[PBEsol on HSE06 geometries] diamond (C), O(C)–Mg(C), q = +1, S = 3/2, approximate Cs symmetry (remark: the ground state is unsure): summed spin population Σρ(C) = 2.76 electrons, summed spin population Σρ(Mg) = 0.13 electrons, summed spin population Σρ(O) = 0.11 electrons
[PBEsol] AlN (wurtzite), Ca content 8.33% and Sn content 8.33% of cation sites, 0 GPa, one Al₄₀Ca₄Sn₄N₄₈ quasirandom supercell, lowest of the unconstrained ferroelectric switching paths found, 48 formula units (remark: not checked against measurements): polarisation switching barrier = 75.1 meV per formula unit
[r2SCAN] C interstitial near the SiO₂/4H-SiC(112̄0) interface, depth 0.7 Å in 4H-SiC (interface 2), coordination 1C+3Si for q = +2, 1C+3Si for q = -2 (remark: one site in one model; includes a wider rearrangement of the stack; the defect moves or rebonds away from this site; its depth differs with its charge; the same calculation in HSE06 missed its lab check): ε(+1/0) − E_VBM, 4H-SiC = 0.94 eV
[r2SCAN] B_Si substitutional defect at the coincidence-site interface of tetragonal-phase WSi₂(110) and Ti-terminated TiN(111), substituting for Si 0.5 Å from the interface plane, one solute atom per 0.71 nm², matched at 4:9 surface cells, rotated by 0.2°, TiN strained by 1.2% and 0.4% (remark: not checked against measurements; an idealized interface, with no sites tried inside the TiN): energy of the segregated solute minus that of the solute on a substitutional site in bulk WSi₂ = -0.37 eV
[PBEsol on r2SCAN geometries] IrO₂ [P4₂/mnm], Hf diffusion via vacancies, on the Ir sublattice, in a pair with one Ir vacancy (remark: not checked against measurements; a structure wasn't relaxed in its final electronic state): binding energy of the solute–vacancy pair (positive values mean binding) = 0.14 eV
[r2SCAN+rVV10] Si0.5Ge0.5(100)-(2×1), with one Cl on each dimer atom, etch step (*Ge)2(*GeCl)SiCl + H(g) → (*Ge)2SiHCl + *GeCl• (H• breaking the Si-Ge dimer bond, from the Si side), at a site with one Si that starts bonded to Cl at 2.04, Ge at 2.38, Ge at 2.39 and Ge at 2.46 Å, whose 2.46 Å bond breaks, 1.22 nm² cell (remark: one random arrangement of the alloy): bond length d_Si–H in the product for the bond formed in the reaction = 1.49 Å
[LAK on r2SCAN geometries] a-InZnO (In:Zn = 1:5), Zn atom (bonded to 4 O; 2.76 Å from the defect) at an O vacancy with one H 3.5 Å away (charge -1; as H on metal; the missing O was bonded to 1 In and 3 Zn; the metals nearest to the vacant site are In at 1.6 Å, Zn at 1.9 Å, Zn at 2.6 Å, Zn at 2.6 Å and Zn at 3.0 Å) (remark: such values missed their lab check; a learned potential made the glass; metals trap two of the electrons, and in HSE06 such forms are almost never as stable as charge +1; includes a lasting rearrangement of the glass): ⁶⁷Zn quadrupole coupling constant (C_Q) = 33.7 MHz
[r2SCAN on r2SCAN+rVV10 geometries] bare cubic TaN(100), distorted, N atom (bonded to C and N, and to Ta of the surface) of intact adsorbed benzotriazole, coverage 0.65 per nm² (remark: the thin slab distorts; the surface is metastable, as it has a lower form): Q_Bader of N (ground state) = -0.91 e, Bader charge on N in the core-hole state, including the charge of the hole = -0.91 e, extra electrons in the adsorbate's Bader volumes with the core hole relative to the ground state (overestimate of charge transfer) = 0.62
[PBEsol] polar orthorhombic ZrO₂ (space group 29) with cation-site Tb at 6.25% and compensating O vacancies on 1.56% of the O sublattice, σ = 0, Zr₃₀Tb₂O₆₃ SQS (one configuration), homogeneous P reversal through Pbcm, O anions traversing the metal planes (remark: the same calculation in r2SCAN+rVV10 missed its lab check; real films switch at far lower fields): intrinsic coercive field from the maximum slope of the switching path, forward = 15.8 MV/cm, intrinsic Ec from the steepest slope of the path (backward) = 14.7 MV/cm
[r2SCAN+rVV10] TiN/o-Hf₀.₅Zr₀.₅O₂/TiN stack in short circuit ((001)-oriented Pca2_1 film, Ti-terminated (111) electrodes), 8 cation planes thick, ordered alloy, rock-salt TiN strained to fit the film, abrupt single-domain model, polarization counted from cubic fluorite, with La in place of all the outermost cations and 1/2 O removed for each outermost cation at its top interface, polarized toward the top interface, planes counted from the interface that the polarization points away from (remark: not checked against measurements): DOS(EF) of cation plane 7 = 0.032 per eV per cation, DOS(EF) of cation plane 8 = 0.23 per eV per cation
[rev-vdW-DF2//r2SCAN+rVV10] Ge(111), with one H on each top Ge atom, etch step (*Ge)SiH2F → *GeH + SiHF(g) (SiHF leaving), 1.25 nm² cell (remark: r2SCAN+rVV10 missed its lab check on desorption): reaction energy to separated products = 2.40 eV
[r2SCAN] GaN [P6₃mc], interstitial beryllium at an a-type threading edge dislocation (TED), Burgers vector 1/3⟨11-20⟩, line along [0001], glide plane (1-100), core structure: 8 ring, one defect per 10.4 Å of line: nearest-neighbor distance of Be in bulk, q = +2 = 1.67 Å, q_Löwdin(Be), bulk, defect charge +2 = 1.62 e
[r2SCAN] Bi on W's site in amorphous W64B20N16, mean over sites (remark: not checked against measurements; a learned potential made the glass; only 1 site gave a value; sites were chosen for an easy hop of the host's atom): vacancy binding energy, Eb, with a neighbouring W vacancy (positive if attractive) = 1.44 eV
[r2SCAN+rVV10 on rescaled rev-vdW-DF2 geometries] H_Ti in TiSi(210) (Si/Ti-terminated, site depth 3.1 Å), axes b < c < a, H sits at the side of the vacancy, whose formation is included (remark: the same calculation in rev-vdW-DF2 missed its lab check on pure metals): replacement energy of Ti by H, with ½ H₂(g) as the H source and solid Ti as the Ti reservoir = 3.21 eV, seg. energy (ref. like site at depth 5.1 Å, negative favors this site) = -0.24 eV
[r2SCAN molecular dynamics] reconstructed OH-terminated amorphous InGaZnO₄ surface with 5.2 HF/nm² added, recoil ejection of Zn(OH2) from the surface, single-trajectory MD, 14.45 eV recoil of the whole Zn(OH₂) group along the outward surface normal, 2 Zn-O and 2 Zn-F bonds to the surface, Zn 2.09 Å below the highest atom, 1.16 nm² cell, 0 K, departing fragment including ligands taken along by the kicked atoms and excluding any that broke off (remark: may be off, as the trajectory didn't conserve energy well; a learned potential made the glass): rise of the departing fragment at 94.3 fs = 3.51 Å, rise of the departing fragment at 126.86 fs = 4.01 Å, rise of the departing fragment at 177.81 fs = 4.51 Å, rise of the departing fragment at 235.62 fs = 5.00 Å
[r2SCAN] a-InZnO (In:Zn = 2:1), O atom (bonded to 3 In and 1 Zn; 2.79 Å from the defect) at an O vacancy with one H 2.7 Å away (charge -1; as H on metal; the missing O was bonded to 3 In and 1 Zn; the metals nearest to the vacant site are In at 1.5 Å, In at 2.1 Å, Zn at 2.2 Å, In at 2.4 Å and In at 3.7 Å) (remark: such values missed their lab check; a learned potential made the glass; it may ionize in a larger cell; metals trap two of the electrons, and in HSE06 such forms are almost never as stable as charge +1): electric quadrupole coupling constant C_Q of the O-17 nucleus = -2.12 MHz, electric field gradient asymmetry parameter = 0.75